| Formula | System | Method | Remark | Result |
|---|---|---|---|---|
| bilayer of WSiGeN4 (N-Ge-N-W-N-Si-N from the bottom) on WSi2N4 sliding from AbBcBbA BaAcAaB to AbBcBbA CbBaBbC stacking | stacking listed bottom to top, anions in uppercase, layers strained to a common in-plane lattice constant | optB86b-vdW | not checked against measurements; this method probably binds layers somewhat too strongly | interlayer binding energy (in AbBcBbA BaAcAaB stacking) 28.98 meV/Å²; sliding barrier (out of AbBcBbA BaAcAaB stacking) 36.79 meV per unit cell; sliding barrier per area (out of AbBcBbA BaAcAaB stacking) 4.942 meV/Å²; sliding barrier (out of AbBcBbA CbBaBbC stacking) 1.08 meV per unit cell |
| PtSe2/Ga2Se3 heterobilayer with polar α-In2Se3-type Ga2Se3 | cells: 1×1 on 1×1, polar layer: strained to match, dipole toward PtSe2, fourfold side at the interface | rev-vdW-DF2 | not checked against measurements; sensitive to the choice of valence shells | layer-layer binding energy 18.10 meV Å⁻²; interlayer distance between facing atomic planes 3.020 angstrom |
| 4-layer WS2 with AbA BaB AbA BaB stacking | bottom-up stacking notation, uppercase anions | optB86b-vdW | not checked against measurements; this method probably binds layers somewhat too strongly | binding energy per pair of adjacent layers 25.36 meV Å⁻² |
| an antiparallel bilayer of CdI2-type ZnBr2 on SnS2 sliding from AbC AcB to AbC BaC stacking | sites lettered from the bottom, anions in capitals, strained to a common lattice | optB86b-vdW | not checked against measurements; sensitive to the choice of valence shells | work of separation of the AbC AcB stacked bilayer 18.16 meV Å⁻²; sliding energy barrier per unit cell out of AbC AcB stacking 14.59 meV per unit cell; Eb per area for sliding from AbC AcB stacking order 1.235 meV Å⁻²; sliding energy barrier per unit cell out of AbC BaC stacking 12.87 meV per unit cell; peak interlayer shear stress out of AbC AcB stacking 287 MPa |
| a parallel bilayer of PtS2 on GaS sliding from AbbA BcA to AbbA CaB stacking | sites lettered from the bottom, anions in capitals, strained to a common lattice | rev-vdW-DF2 | not checked against measurements; this method probably binds layers somewhat too strongly | interlayer binding energy (in AbbA BcA stacking) 17.73 meV/Å²; energy barrier for interlayer sliding away from AbbA BcA stacking 19.35 meV per unit cell; sliding barrier per area (out of AbbA BcA stacking) 1.750 meV/Å²; energy barrier for sliding out of AbbA CaB stacking 15.74 meV per unit cell |